Calculated properties

compound & space group & system & theory & remark & result \\
\hline
In8Te2Se3S3 & - & neutral Te vacancy (site 2 of 2) in a sheet, 32-atom cell & r²SCAN & doubtful & ionization potential (IP) 5.6 eV \\
Mg$_{2}$Ni$_{3}$In & P6$_{3}$/mmc, No. 194 & - & r²SCAN & - & volume 15 A^3/atom \\
W$_{3}$MoS$_{2}$Se$_{6}$ & Cm, No. 8 & substitutional Nb impurity at the W site (next to 6 Se), 1 in 6 & r2SCAN+D3(BJ) & - & calculated max. energy gap near E$_{F}$ 0.761 eV; calculated HOMO-LUMO gap 0.000 eV \\
BaMgAg & Pnma, No. 62 & - & PBEsol & - & enthalpy of formation -0.2 eV/atom \\
Sc$_{3}$Ag$_{2}$Ga$_{4}$ & C2/m, No. 12 & - & PBEsol & - & calculated band gap 0.0 eV \\
W3ReSe8 & Pmm2 & Nb_W (site 3 of 3), site fraction 1/6 & r2SCAN+D3(BJ) & - & substitution energy -1.5 eV \\
CaBiS$_{2}$Cl & C2/m, No. 12 & substitutional Ge impurity at the Bi site, 1 in 6 & RS-DDH & - & calculated HOMO-LUMO gap 1.648 eV; net spin magnetisation per cell 1 μ_B; largest local magnetic moment (spin contribution) 0.279 μ_B \\
Ag$_{2}$CrO$_{2}$ & P$\bar{3}$m1, No. 164 & neutral Cr-site vacancy, 35-atom cell & PBEsol & - & electronic density of states near the Fermi level (within about 0.4 eV) 0.358 states/eV per atom; electron spin polarization in an energy window around E$_{F}$ 83.58 %; net spin magnetisation per cell 12.84 μ_B; largest local magnetic moment (spin contribution) 1.869 μ_B \\
Rb$_{6}$Tl$_{3}$As$_{2}$P & C2, No. 5 & - & vdW-DF3-opt1 & - & volume 38 A^3/atom \\
K$_{3}$AlO$_{3}$ & C2/m, No. 12 & substitutional Ge impurity at the Al site, 1 in 4 & r²SCAN & - & substitution energy 4.5 eV \\
IrCoRhAl$_{4}$ & Amm2, No. 38 & - & WC & doubtful: it includes the strain energy of another functional's geometry & energy relative to the composition-weighted average of IrRh$_{2}$Al$_{4}$ and IrCo$_{2}$Al$_{4}$ in their Cmmm forms 5.742 meV atom⁻¹ \\
Hf$_{4}$NbC$_{2}$N$_{3}$ & I4mm, No. 107 & (110) face, 4.5 Å film & PBEsol & - & surface energy γ 1.8 J m-2 \\
MgCu$_{8}$In$_{3}$ & Cm, No. 8 & substitutional Cd impurity at the In site (next to 12 Cu, 1 In and 3 Mg), 1 in 9 & r²SCAN & - & electronic density of states near the Fermi level (within about 0.4 eV) 0.352 states/eV per atom \\
okayamalite (Ca$_{2}$B$_{2}$SiO$_{7}$) & - & (100) face, 10.6 Å film & optB88-vdW & - & ionization potential (IP) 6.2 eV \\
Ba4CaTe5 & - & (11-20) film, about 10 Å thick ({110} on the underlying cubic axes), with Pb for the outermost Ba & MS-PBEl & - & ionization potential (IP) 5.0 eV \\
In$_{2}$Ga$_{2}$S$_{5}$Se & C2, No. 5 & neutral S-site vacancy (site 2 of 3), 30-atom cell, from the pure elements & TM & doubtful: it includes the strain energy of another functional's geometry & defect formation energy 3.1 eV \\
NaBaSrO6I & F-43m & - & MN12-L & - & electron effective mass m* 0.48 m_e \\
Sc$_{3}$Zn$_{4}$Al$_{2}$ & C2/m, No. 12 & - & PET-OMAD-S (machine-learned potential) & - & volume 17 A^3/atom \\
Nb$_{2}$WMo$_{2}$S$_{10}$ & - & substitutional Fe impurity at the Mo site (site 2 of 2) in a sheet, 1 in 4 & rev-vdW-DF2 & - & WF 6.0 eV \\
MnPt$_{4}$PdAs & P4/mmm, No. 123 & neutral interstitial Pd, 28-atom cell & LDA & - & electronic density of states near the Fermi level (within about 0.4 eV) 0.457 states/eV per atom; electron spin polarization in an energy window around E$_{F}$ 32.68 %; net spin magnetisation per cell 17.26 μ_B; largest local magnetic moment (spin contribution) 3.826 μ_B \\
K$_{2}$H$_{2}$FeOF$_{5}$ & C2/c, No. 15 & neutral interstitial O, 44-atom cell & HSE06 & - & calculated max. energy gap near E$_{F}$ 4.266 eV; calculated HOMO-LUMO gap 4.266 eV; net spin magnetisation per cell 20 μ_B; largest local magnetic moment (spin contribution) 4.234 μ_B \\
In$_{2}$Ga$_{3}$P$_{4}$As & Cm, No. 8 & - & r²SCAN & - & volume 23 A^3/atom \\
Ga3TeSeS & Cm & 2D sheet, 1 layer thick & r2SCAN+D3(BJ) & doubtful & CBM depth below vacuum 3.5 eV \\
Sb$_{2}$AsS$_{2}$ & C2/m, No. 12 & - & r2SCAN+D3(BJ) & - & calculated max. energy gap near E$_{F}$ 0.372 eV; calculated HOMO-LUMO gap 0.372 eV \\